First-principles data

| Compound | System | Theory | Remark | Result |
|---|---|---|---|---|
| reaction Rh(acac)(cod)* → Rh(cyclo[CH2CH2CHCHCH2CHCHCH])(acac)* + H* on Rh(211) precovered with 5.6 Al per nm² | 1.78 nm² cell, acac: acetylacetonate, cod: 1,5-cyclooctadiene | rev-vdW-DF2 | this method missed its lab check on clean surfaces' barriers; it may split as it lands | forward activation barrier from the adsorbed reactant 1.24 eV |
| reaction CoCp(CO)2* → CoCp(CO)* + CO* on Co/Si-terminated CoSi(100) precovered with 5.1 CH3 per nm² | supercell area of 1.56 nm² | optB88-vdW//rev-vdW-DF2 | the same calculation in rev-vdW-DF2 missed its lab check on clean surfaces' barriers | forward activation barrier from the adsorbed reactant 1.08 eV; E_TS relative to the gas-phase reactant -0.92 eV; E_TS(covered) − E_TS(clean), both relative to the gas phase 1.00 eV |
| the reaction Al(N(CH3)2)2(acac)* → Al(N(CH3)2)2* + acac* on Al-terminated Ni2Al3(10-11) | acac: acetylacetonate | rev-vdW-DF2 | this method missed its lab check; the saddle has no imaginary mode on a rigid slab | forward activation barrier from the adsorbed reactant 0.94 eV; E_TS relative to the gas-phase reactant -2.61 eV |
| bond-breaking step that turns adsorbed CH3N into adsorbed CH3 plus nitrogen adatom on Al/Ru-terminated RuAl(110) | - | RPBE//rev-vdW-DF2 | - | forward activation barrier from the adsorbed reactant 1.52 eV |
| dissociation of adsorbed (CH3)2NNH2 into adsorbed CH3N(CH2)NH2 and H on PF3-precovered Mo(110) (3.6 PF3 per nm²) | supercell area of 1.12 nm² | rev-vdW-DF2 | this method missed its lab check on clean surfaces' barriers | forward activation barrier from the adsorbed reactant 0.63 eV; E_TS(covered) − E_TS(clean), both relative to the gas phase -0.31 eV |
| the reaction Zr(CH3O)(MeCp)2(CH3)* → Zr(CH3O)(MeCp)(CH3)* + (MeCp)* on Si-terminated ZrSi2(021) (axes c < a < b) | - | rev-vdW-DF2 | this method missed its lab check; the saddle is mainly another motion than the bond's breaking | forward activation barrier from the adsorbed reactant 1.77 eV; E_TS relative to the gas-phase reactant 0.35 eV |
| decomposition of surface-bound CHC(O)O to surface-bound CC(O)O and hydrogen adatom on Ir(100) | - | r²SCAN+rVV10//rev-vdW-DF2 | the same calculation in rev-vdW-DF2 missed its lab check | forward activation barrier from the adsorbed reactant 1.03 eV |
| the reaction SiCH3* → CH3* + Si* on Si-terminated HfSi(210) (axes b < c < a) | - | RPBE//rev-vdW-DF2 | - | forward activation barrier from the adsorbed reactant 0.76 eV |
| reaction Ru(C2H5)Cp(CO)2* → Ru(C2H5)(CO)2* + (Cp)* on Ru(10-15) precovered with 1.8 (Cp) per nm² | supercell area of 1.69 nm² | rev-vdW-DF2 | this method missed its lab check on clean surfaces' barriers; the barrier may be far too high, as the path may not begin at the reactant's lowest pose; DFT didn't follow the whole path | forward activation barrier from the adsorbed reactant 1.32 eV; E_TS relative to the gas-phase reactant -1.82 eV |
| Si2H6* → SiH3SiH2* + H* over Si-terminated CoSi2(111) in the presence of 1.3 iPr-amd per nm² | 1.49 nm² cell, iPr-amd: N,N'-diisopropylacetamidinate | optB88-vdW//rev-vdW-DF2 | the same calculation in rev-vdW-DF2 missed its lab check on clean surfaces' barriers | forward activation barrier from the adsorbed reactant 0.72 eV; reverse activation barrier from the separately adsorbed products 1.42 eV; E_TS relative to the gas-phase reactant 0.27 eV |
| the reaction CCCHC(CF)O* → CCCHC(C)O* + F* on Al/Cu-terminated θ-CuAl2(101) | - | RPBE//rev-vdW-DF2 | the surface itself rearranges | forward activation barrier from the adsorbed reactant 0.98 eV |
| reaction Al(CH3CH(CH2)CH3)2(iPr-amd)* → Al(CH3CH(CH2)CH3)2* + iPr-amd* on Al-terminated NiAl(100) | iPr-amd: N,N'-diisopropylacetamidinate | RPBE//rev-vdW-DF2 | the reactant is unbound in this method, so this means little; the top lies below the separated reactants or products | forward activation barrier from the adsorbed reactant -0.04 eV |
| Al(C2H5)3* → Al(C2H5)2* + C2H5* step on a mixed Al/Ir-terminated IrAl(110) slab carrying 6.8 co-adsorbed Cl per nm² | supercell area of 1.02 nm² | rev-vdW-DF2 | this method missed its lab check on clean surfaces' barriers; an adsorbed state may be short-lived; it may split as it lands; the saddle is mainly another motion than the bond's breaking | forward activation barrier from the adsorbed reactant 0.34 eV |
| reaction HfHCp(NH)* → HfCp(NH)* + H* on Hf/N-terminated HfN(100) | - | r²SCAN+rVV10//rev-vdW-DF2 | the same calculation in rev-vdW-DF2 missed its lab check | forward activation barrier from the adsorbed reactant 1.17 eV |
| Ta(CH3OH)(CH3O)3(NH2)* → Ta(CH3O)3(NH2)* + CH3OH* on the N-terminated ε-TaN(10-11) surface | - | rev-vdW-DF2 | this method missed its lab check | forward activation barrier from the adsorbed reactant 0.44 eV |
| breakdown of Al(CH3)F2 already adsorbed on platinum (111) into AlF2* and CH3* | - | optB88-vdW//rev-vdW-DF2 | the same calculation in rev-vdW-DF2 missed its lab check; a bond is so stretched that an adsorbate may be little more than its pieces | forward activation barrier from the adsorbed reactant 0.06 eV |